DFT results

formula  symmetry  case  method  remark  result
pristine NiSi(010) in the Pnma setting with b as the smallest lattice parameter  -  Cl atom (bonded to W) of intact adsorbed WOCl4, θ = 0.89 nm⁻²  r2SCAN on r2SCAN+rVV10 geometries  the thin slab distorts; the surface is metastable, as it has a lower form; at best metastable, as a reacted form is lower  Bader effective charge of chlorine in the ground state -0.50 e
regular hafnium-oxygen bond near the interface of amorphous HfO2 on amorphous InGaZn4O7  -  0.9 Å into the amorphous HfO2 from interface 1, total charge 0, reaction: Hf-O + H2 → Hf-H + H-O  r2SCAN meta-GGA  one path at one site in one model; an end point may not be fully relaxed; more than one step, with one saddle converged; the path dips below its start; only H's modes are counted; not checked against measurements  ΔZPE of the forward barrier for H -0.100 eV; ΔZPE of the forward barrier for D -0.071 eV; ZPVE correction to the reverse reaction barrier with H -0.107 eV; change in reverse barrier height due to zero-point energy, D case -0.076 eV; ZPE correction to the reaction energy (H) 0.007 eV; ZPE(final state) − ZPE(initial state), D isotope 0.005 eV
rutile-type TiO2 with 5 Hf substituted for Ti per 8 formula units  -  one fully relaxed SQS cell, Imm2, axes of the ideal rutile cell, a ≤ b  PBEsol on r2SCAN+rVV10 geometries  not checked against measurements  ⟨Z*aa⟩ of O -2.76 e; bb component of the Born effective charge tensor averaged over O sites -2.76 e; mean oxygen Born dynamical charge along c -3.32 e
a-In–Ga–Zn–O with cation ratio In:Ga:Zn = 5:1:3  -  Zn atom (bonded to 4 O; 3.56 Å from the defect) at interstitial H (charge +1; as a hydroxyl; nearest metals Ga at 2.4 Å, Zn at 2.5 Å, Zn at 2.6 Å, Zn at 3.1 Å and Ga at 3.2 Å)  r2SCAN meta-GGA  not checked against measurements; a learned potential made the glass; includes a lasting rearrangement of the glass; without the cell's charged background, about 0.2 eV higher per unit of positive charge; with the core hole its sign may differ  initial-state contribution to the Zn 1s binding energy shift from the average over Zn atoms in the defect-free film 0.17 eV; Zn 1s binding energy shift in the initial-state approximation, relative to the same atom without the defect -0.11 eV
Co-doped polar orthorhombic Hf0.5Zr0.5O2 (Pca2₁) with Co on 3.12% of cation sites and charge-compensating vacancies on 1.56% of O sites  -  stress-free, single Zr16Hf15CoO63 special quasirandom structure, collective polarization reversal through the nonpolar tetragonal intermediate  HSE06 on r2SCAN+rVV10 geometries  not checked against measurements  polarization switching barrier 46.1 meV per formula unit
gas-phase electron–FeS2 collision process yielding the FeS⁺ fragment ion, a neutral S atom and 2 free electrons  -  -  PBE0-D3(BJ)//ωB97X-D3(BJ)  not checked against measurements; a ground state's spin is unsure  thermochemical threshold Eth(0 K) 10.96 eV
zinc blende Ga0.75Sc0.25N with Al on 8.33% of the cation sites  -  stress-free, one quasi-random Ga32Sc12Al4N48 cell  HSE06 on r2SCAN+rVV10 geometries  not checked against measurements  ΔE relative to wurtzite 58.0 meV per formula unit
amorphous Si3N4 with 4.3 NH2 and 4.3 NH per nm²  -  reaction Mo(CO)6 → Mo(CO)5* + CO at a full inhibitor layer of CF3COOH (bound by CF3COOH + NH2* → C2O2F3* + NH3; 3.4 per nm²), less one molecule per cell,, 1.16 nm² cell, gas at 10 Pa  transition-state theory on rev-vdW-DF2//r2SCAN+rVV10  not checked against measurements; its edge-sharing tetrahedra may be unusually reactive; one patch of a glass that a learned potential made; the slab has a lower form; with estimated vibrations  log10 of the rate constant from the adsorbed state in s⁻¹ at 250 °C -2.6
gas-phase reaction MoO2Br2 + SiH(NH2)3 → MoH(O)2Br + SiBr(NH2)3  -  second reactant: a molecular model of a hydride on nitride; surface modeled: silicon nitride  ωB97X-D3(BJ) (ωB97X-V for some structures)  another of the model's groups binds in the highest saddle, which may lie too low  entropy change from separated reactants to the transition state on the singlet potential energy surface at 298 K and 1 bar -200.6 J/(mol K); ZPE(TS) − ΣZPE(isolated reactants) for the singlet path 8.5 kJ/mol
ZnInGaO4  R3m  Si on Zn's site, ordered model, charge +2, no free-carrier scattering, 1e20 defects/cm³, averaged over directions  PBEsol (partly with r2SCAN force constants) + T-matrix and Boltzmann transport  the same calculation in r2SCAN missed its lab check on dopants that give free carriers; the defect's scattering is probably a little low; the real, disordered material conducts heat much less well; probably a little high, from the phonon mesh  relative reduction in κph (300 K) 25 %; added lattice thermal resistivity Δ(1/κL) at 300 K 15 m K/kW
CH3CHC adsorbed on Si-terminated Mo5Si3(110)  -  -  optB88-vdW//rev-vdW-DF2  the same calculation in rev-vdW-DF2 missed its lab check  formation energy relative to CH4(g) and H2(g) 2.37 eV
interstitial Ru in fluorinated silica glass (SiOF) containing 7% F  -  average of the lowest-energy sites of the cells  DD-PBE0 on r2SCAN geometries  not checked against measurements; the glass is a bond-switching model  ε(+3/+2) − Ev 0.58 eV; ε(+2/+1) − Ev 4.17 eV; ε(+1/0) − Ev 7.41 eV; ε(0/-1) − Ev 7.97 eV
an O vacancy holding two H in amorphous In-Ga-Zn oxide (In:Ga:Zn = 2:3:1)  -  8 sampled sites that can trap electrons, Fermi level at the conduction band minimum  r2SCAN meta-GGA  a learned potential made the glass; not checked against measurements  proportion of sites with a stable charge of +2 100 %
o-phase Hf0.5Zr0.5O2(100) on an amorphous SiO2 layer  -  O atom (bonded to 2 Zr at 2.05 to 2.18 Å and 1 Hf at 2.06 Å; 2.5 Å from the defect's centre; 2.9 Å into the orthorhombic Hf0.5Zr0.5O2 from the interface) at an O vacancy (charge -2; 1.8 Å into the orthorhombic Hf0.5Zr0.5O2 from the interface) in a stack  HSE06 ΔSCF  atoms' shifts narrowly missed their lab check; one small model of the interface; the alloy is an ordered stand-in  core-level O 1s binding-energy shift (relative to the mean line inside the orthorhombic Hf0.5Zr0.5O2 without the defect) -0.74 eV
a-In–Ga–Zn–O with cation ratio In:Ga:Zn = 1:1:4  -  Zn atom (bonded to 4 O; 2.53 Å from the defect) at interstitial H (charge +1; as a hydroxyl; nearest metals In at 2.5 Å, Zn at 2.5 Å, Zn at 2.5 Å, Zn at 2.7 Å and In at 2.8 Å)  r2SCAN meta-GGA  such values missed their lab check; a learned potential made the glass; includes a lasting rearrangement of the glass  C_Q (e²qQ/h) of ⁶⁷Zn -25.5 MHz; electric-field-gradient (EFG) asymmetry η 0.35
NF3 adsorbed on bare β-Ga2O3(010)  -  coverage 0.73 per nm², intact  r2SCAN+rVV10  the surface is metastable, as it has a lower form; at best metastable, as a reacted form is lower in r2SCAN+rVV10  distortion energy of the surface on adsorption 0.03 eV; distortion energy of the adsorbate, E_dist,ads 0.03 eV; interaction energy of the deformed adsorbate and surface -0.59 eV; non-local van der Waals contribution to the adsorption energy -0.20 eV; change in zero-point energy upon adsorption 0.04 eV; highest adsorbate harmonic frequency 1084 cm-1